{"compound": "tetragonal vanadium disilicide (VSi2)", "space_group": "I4/mmm, #139", "method": "r2SCAN meta-GGA", "length of lattice vector a [Å]": 3.120, "c lattice constant [Å]": 7.747, "crystal density [g/cm³]": 4.716, "mean nearest-neighbor separation [Å]": 2.548, "mean interatomic distance between vanadium and its 10 nearest neighbouring atoms [Å]": 2.558, "measured": "VSi2 (hexagonal, P6222): density = 4.5 g/cm³"}
{"compound": "monoclinic B4SbAsP2", "space_group": "Pm, #6", "system": "2/2 SL", "method": "MGGAC", "hole conductivity effective mass (directional harmonic mean) [m_e]": 0.337}
{"compound": "cubic MoNi3", "space_group": "Pm-3m, #221", "method": "EAM (force field)", "C11 [GPa]": 138.6, "C12 [GPa]": 155.8, "C44 [GPa]": 118.9, "highest Gamma-point phonon wavenumber of the calculated cell [cm⁻¹]": 305.0}
{"compound": "orthorhombic Zr2PtCo3Si2Ge2", "space_group": "Pmm2, #25", "system": "1/1 SL", "method": "DFT-LDA", "DOS near EF (about ±0.4 eV) [states/eV per atom]": 0.542}